r2SCAN-L gives ScSb3Se6 (space group R-3m) (R3m order with 0% unlike pairs) (remark: doubtful: it includes the strain energy of another functional's geometry) an energy relative to the R3m ordering with 17% unlike pairs of 2.088 meV atom⁻¹.